{"compound": "sodium bismuth titanate", "space_group": "P4/mmm", "method": "MACE-MPA-0 (machine-learned potential)", "remark": "without LO-TO splitting", "top zone-centre optical mode [cm⁻¹]": 775}
{"compound": "VZrHf2O8", "space_group": "Cmmm", "system": "-3.6% (001) biaxial strain, out-of-plane dimension fixed", "method": "r2SCAN", "remark": "doubtful", "strain energy Es [meV per atom]": 53.86}
{"compound": "Zr2InN", "space_group": "P63/mmc", "method": "LDA", "volume [Å³ per atom]": 16.8}
{"compound": "Sn2NbHfS8", "space_group": "Cm", "method": "vdW-DF-cx", "remark": "doubtful: it includes the strain energy of another functional's geometry", "heat of formation [eV/atom]": -0.97}